DFT results

Formula; Case; Method; Remark; Oxygen-17 quadrupolar coupling C_Q [MHz]
a-InGaZnO₄ (cooling rate 3 K/ps); "O atom (bonded to 3 In; 3.98 Å from the defect) at interstitial H (charge +1; as a hydroxyl; nearest metals Ga at 2.3 Å, Ga at 2.7 Å, In at 2.8 Å, Zn at 2.9 Å and In at 3.0 Å)"; HSE06 on r2SCAN geometries; "such values missed their lab check; a learned potential made the glass; includes a lasting rearrangement of the glass"; 4.92